DFT results

| Compound | Symmetry | Case | Functional | Remark | Result |
|---|---|---|---|---|---|
| monoclinic Ca3V2O8 | No. 15 | - | r2SCAN | - | shear modulus of elasticity 43 GPa; Young's modulus 112 GPa |
| Ti5Mo3 | Pmm2 | - | r2SCAN | - | magnetic moment per atom 0.00 μB/atom |
| SrS3 | P-421m | - | r2SCAN | - | average volume per atom 22.6 Å³ per atom |
| monoclinic Tl2PbHfSe4 | No. 15 | - | r2SCAN+rVV10 | - | enthalpy of formation -0.95 eV/atom |
| HfTiN2 | R-3m | element: N, hole: whole | r2SCAN, with a whole hole | - | position of the first maximum in the first derivative of the full-core-hole N K-edge XAS spectrum 397.7 eV; full-core-hole first-peak position in N 1s XAS 398.9 eV; N K-edge XANES first-peak cross section (full core hole) 1.284 Mb; position of the most intense feature in the nitrogen K-edge spectrum calculated with a full 1s hole 400.5 eV |
| rhombohedral Al2Ti5N3 | No. 166 | - | r2SCAN | - | shear modulus of elasticity 132 GPa; Young's modulus 320 GPa |
| tetragonal Rb3Ta(O2)4 | No. 121 | - | r2SCAN | - | crystallographic density Dx 4.67 g cm⁻³; energy above the convex hull of competing phases 97 meV/atom; cohesive energy Ec 4.31 eV/atom |
| hexagonal SrNi3 | No. 194 | - | r2SCAN | - | average volume per atom 18.0 Å³ per atom |
| (211)-oriented orthorhombic MgCuZn surface | No. 74 | - | r2SCAN | on (211), N next to Mg, H to Cu and Zn | NH3 dissociated-state energy with the fragments next to each other (r2SCAN meta-GGA) -1.07 eV |
| Ag2CuPSe4 | I-4 | - | HSE06 | - | calculated electronic band gap 1.29 eV |
| triclinic Ba18Sr35SnO54 | No. 1 | - | HSE06 | - | calculated electronic band gap 2.63 eV |
| (11-21)-oriented C40 TaSi2 surface | No. 181 | - | r2SCAN | - | energy of fluorine adsorption with the regularized-restored SCAN (r²SCAN) functional -2.114 eV |
| Mo3Sb7 | Im-3m | - | r2SCAN | - | shear modulus of elasticity 57 GPa; Young's modulus 148 GPa |
| orthorhombic Hg2CdTe3 | No. 36 | - | r2SCAN+rVV10 | - | bulk modulus B0 43 GPa |
| orthorhombic CoPd | No. 63 | - | r2SCAN | - | enthalpy of formation 0.03 eV/atom |
| tetragonal Mn2FeAl3 | No. 123 | neutral manganese-site vacancy | r2SCAN | - | total magnetic moment difference (cell with one vacancy minus perfect cell) -1.96 Bohr magnetons |
| (010)-oriented monoclinic GaAl2As3 surface | No. 9 | - | r2SCAN | - | ionization potential 5.50 eV |
| rhombohedral Sc8CN3 | No. 166 | - | r2SCAN+rVV10 | - | bulk modulus B0 104 GPa |
| GeSiTe3 | P21/c | - | r2SCAN | - | bulk modulus B0 11 GPa |
| tetragonal Pr2InGe2 | No. 127 | - | r2SCAN | - | shear modulus of elasticity 37 GPa; Young's modulus 94 GPa |
| Mg2Ti3O8 | P63mc | interstitial Se | r2SCAN, against HSE06's band edges | - | donor ionization energy 1.33 eV; acceptor ionization energy ΔEA from the valence band edge 3.64 eV; deepest defect level measured from the nearest band edge 1.52 eV |
| ScNi3Ga2 | C2/m | no spin | r2SCAN | - | crystallographic density Dx 7.47 g cm⁻³; cohesive energy Ec 4.48 eV/atom; DOS at the Fermi level 0.459 per eV per atom |
| hexagonal CeRhCd | No. 189 | - | r2SCAN | - | average volume per atom 22.1 Å³ per atom |
| KMgSbTe3 | P21/m | (10-1) surface | r2SCAN+rVV10 | - | surface energy 0.27 J/m^2 |